Na3EuBr6 (R3); r2SCAN+rVV10; mean Bader charge (Na) 0.88 e; mean Bader charge (Eu) 1.88 e; mean Bader charge (Br) -0.75 e
Ag3F4 (P63/m); r²SCAN; mean Bader charge (Ag) 0.94 e; mean Bader charge (F) -0.70 e
Ca3Au8Ge3 (C2/m); r²SCAN; mean Bader charge (Ca) 1.47 e; mean Bader charge (Au) -0.64 e; mean Bader charge (Ge) 0.24 e
BaMnF5 (P212121); r2SCAN+U; mean Bader charge (Ba) 1.76 e; mean Bader charge (Mn) 2.03 e; mean Bader charge (F) -0.76 e
Sr12MgAg5 (Immm); r²SCAN; mean Bader charge (Sr) 0.92 e; mean Bader charge (Mg) -2.29 e; mean Bader charge (Ag) -1.76 e
Mn3CoP2 (Pmc21); r²SCAN; mean Bader charge (Mn) 0.68 e; mean Bader charge (Co) -0.08 e; mean Bader charge (P) -0.99 e
Sc5RhCu4 (P4/mmm); r²SCAN; mean Bader charge (Sc) 1.51 e; mean Bader charge (Rh) -1.74 e; mean Bader charge (Cu) -1.46 e
CsAg4Mn3Cl12 (R32); r2SCAN+U+rVV10; mean Bader charge (Cs) 0.89 e; mean Bader charge (Ag) 0.63 e; mean Bader charge (Mn) 1.50 e; mean Bader charge (Cl) -0.66 e